First-principles data

C14 Laves phase NbFe2 (P63/mmc) by r2SCAN meta-GGA => Nb 4d electron count per atom (filled states) 4.4, mean energy of the filled niobium 4d states measured from the Fermi level -2.30 eV, Fe 3d electron count per atom (filled states) 6.7, mean energy of the filled iron 3d states measured from the Fermi level -2.66 eV
RbUS3 (Pm-3m) by r2SCAN+rVV10 => Rb 4p electron count per atom (filled states) 6.0, occupied Rb 4p band centre relative to the VBM -10.11 eV, U 6d electron count per atom (filled states) 2.7, U 5f electron count per atom (filled states) 2.9, occupied U 5f band centre relative to the VBM -1.09 eV, S 3p electron count per atom (filled states) 4.5
Rb3V2Cl2F5 (I4/mmm) by r2SCAN+U => F 2p electron count per atom (filled states) 5.7, occupied F 2p band centre relative to the VBM -5.35 eV
LiAgPa2O6 (R3) by r2SCAN meta-GGA => O 2p electron count per atom (filled states) 4.7, occupied O 2p band centre relative to the VBM -2.44 eV